Relaxed structures from a DFT study of the gas-phase insertion IrH(PF3)4 + SiH2 → Ir(SiH3)(PF3)4

They can include metastable forms and fragments. Learned potentials proposed many of the starting structures.

A free molecule (12 F, 3 H, 1 Ir, 4 P and 1 Si atoms, singlet), relaxed in ωB97X-D3(BJ):
21
pbc="F F F"
Ir -0.151 -0.063 0.025
F -3.419 -0.07 -0.071
P -2.183 -0.901 0.371
F -2.555 -2.254 -0.295
F -2.62 -1.223 1.826
F 0.112 -2.959 1.477
P 0.931 -1.707 1.015
F 2.073 -2.454 0.258
F 1.702 -1.452 2.347
F 0.494 2.227 2.272
P -0.492 1.808 1.138
F -0.534 3.175 0.388
F -1.829 1.959 1.936
F 0.585 -0.993 -3.036
P -0.298 -0.039 -2.174
F -1.68 -0.379 -2.825
F -0.001 1.278 -2.957
Si 2.086 0.856 -0.359
H 3.083 0.305 0.595
H 2.583 0.553 -1.726
H 2.113 2.334 -0.206

The reactants' complex (12 F, 3 H, 1 Ir, 4 P and 1 Si atoms, singlet), relaxed in ωB97X-D3(BJ):
21
pbc="F F F"
Ir 0.029 0.054 -0.229
F -2.879 -0.506 -1.486
P -1.752 -1.215 -0.665
F -1.59 -2.45 -1.58
F -2.65 -1.778 0.462
F 0.357 0.996 2.924
P -0.649 0.889 1.756
F -1.135 2.373 1.758
F -1.873 0.265 2.465
F -0.829 3.146 -1.025
P -0.273 1.802 -1.577
F -1.23 1.63 -2.791
F 0.964 2.353 -2.343
F 2.815 0.02 1.574
P 2.227 0.094 0.144
F 2.947 1.408 -0.303
F 3.137 -0.896 -0.618
H 0.557 -0.735 -1.547
Si 0.368 -2.058 1.517
H 1.768 -2.353 0.995
H -0.31 -3.039 0.57
